Task: estimate the r2SCAN result for hexagonal TmIrSn (P-62m, No. 189).
Answer: unscreened plasma energy of the conduction electrons 3.72 eV, smallest principal value of unscreened ħω_p 2.97 eV, lowest plasmon frequency 15.95 eV, αs (opaque sample) 51 %, T_vis of a 10 nm film 32 % and spectral extent of optical hyperbolicity 0.00 eV

Task: estimate the r2SCAN result for orthorhombic Rh2FeSi (Cmcm, No. 63).
Answer: unscreened plasma energy of the conduction electrons 4.46 eV, smallest principal value of unscreened ħω_p 3.40 eV, lowest plasmon frequency 21.06 eV, αs (opaque sample) 44 %, T_vis of a 10 nm film 21 % and spectral extent of optical hyperbolicity 0.00 eV

Q: What does r2SCAN give for Sr2MgGa4Sn3 (P-4m2)?
A: The unscreened plasma energy of the conduction electrons is 4.58 eV, the smallest principal value of unscreened ħω_p is 1.78 eV, the lowest plasmon frequency is 12.26 eV, the plasmonic quality factor −ε1/ε2 at 633 nm is 0.15, the αs (opaque sample) is 37 % and the T_vis of a 10 nm film is 19 %.

Task: estimate the r2SCAN result for tetragonal MgZnGe (P4/nmm, No. 129).
Answer: unscreened plasma energy of the conduction electrons 4.21 eV, smallest principal value of unscreened ħω_p 3.24 eV, lowest plasmon frequency 14.36 eV, αs (opaque sample) 49 %, T_vis of a 10 nm film 14 % and spectral extent of optical hyperbolicity 0.00 eV